LaIrGeSi2 (I4mm, no. 107) was studied in the Boltzmann equation for a metal (on r2SCAN's electron-phonon coupling, with PBEsol's spin-orbit correction), where its mean free path of electrons at 300 K in r2SCAN, with any correction for spin-orbit coupling equals 8.5 nm, its phonon-limited resistivity at 300 K equals 29.72 μΩ cm, its resistivity at 300 K of a square wire 8 nm wide in r2SCAN, with any correction for spin-orbit coupling equals 45.5 μΩ cm, its Drude lifetime of the electrons at 300 K in r2SCAN, with any correction for spin-orbit coupling equals 13.3 fs, its ratio of the highest to the lowest resistivity by direction in r2SCAN, with any correction for spin-orbit coupling equals 1.20 and its phonon-limited resistivity at 300 K along the best direction in r2SCAN, with any correction for spin-orbit coupling equals 26.48 μΩ cm.
yttrium hafnium arsenide (Y3HfAs4) (Cmmm, no. 65) was studied in the Boltzmann equation for a metal (on r2SCAN's electron-phonon coupling, with PBEsol's spin-orbit correction), where its mean free path of electrons at 300 K in r2SCAN, with any correction for spin-orbit coupling equals 12.9 nm, its phonon-limited resistivity at 300 K in r2SCAN, with any correction for spin-orbit coupling equals 19.86 μΩ cm, its resistivity at 300 K of a square wire 8 nm wide in r2SCAN, with any correction for spin-orbit coupling equals 33.7 μΩ cm, its Drude lifetime of the electrons at 300 K equals 15.5 fs, its ratio of the highest to the lowest resistivity by direction in r2SCAN, with any correction for spin-orbit coupling equals 1.13 and its phonon-limited resistivity at 300 K along the best direction in r2SCAN, with any correction for spin-orbit coupling equals 18.44 μΩ cm.
the Ag-Au compound Ag4Au3 (Immm, no. 71) was studied in the Boltzmann equation for a metal (on r2SCAN's electron-phonon coupling, with PBEsol's spin-orbit correction), where its mean free path of electrons at 300 K in r2SCAN, with any correction for spin-orbit coupling equals 31.7 nm, its phonon-limited resistivity at 300 K in r2SCAN, with any correction for spin-orbit coupling equals 3.46 μΩ cm, its resistivity at 300 K of a square wire 8 nm wide in r2SCAN, with any correction for spin-orbit coupling equals 12.6 μΩ cm, its Drude lifetime of the electrons at 300 K in r2SCAN, with any correction for spin-orbit coupling equals 23.4 fs, its ratio of the highest to the lowest resistivity by direction equals 1.21 and its phonon-limited resistivity at 300 K along the best direction equals 3.19 μΩ cm.
Within the Boltzmann equation for a metal (on r2SCAN's electron-phonon coupling, with PBEsol's spin-orbit correction), δ-Ni3Sb is found to have a mean free path of electrons at 300 K in r2SCAN, with any correction for spin-orbit coupling of 7.8 nm, a phonon-limited resistivity at 300 K of 11.86 μΩ cm, a resistivity at 300 K of a square wire 8 nm wide in r2SCAN, with any correction for spin-orbit coupling of 16.2 μΩ cm, a Drude lifetime of the electrons at 300 K in r2SCAN, with any correction for spin-orbit coupling of 16.7 fs, a ratio of the highest to the lowest resistivity by direction in r2SCAN, with any correction for spin-orbit coupling of 1.76 and a phonon-limited resistivity at 300 K along the best direction in r2SCAN, with any correction for spin-orbit coupling of 9.18 μΩ cm.